Simulation summary

Ca4CrO6 (No. 15) by PBE+U => length of lattice vector a 9.163 Å, b 9.244 Å, c 6.589 Å, lattice parameter β (conventional cell) 90.90 °
LaLuMgO4 (No. 107), at 6 GPa by PBEsol => length of lattice vector a 3.757 Å, c 11.86 Å, density 7.980 g cm⁻³, mean NN distance 2.029 Å, min. O–1NN distance 1.880 Å, distance from O to its farthest first-shell neighbor 2.236 Å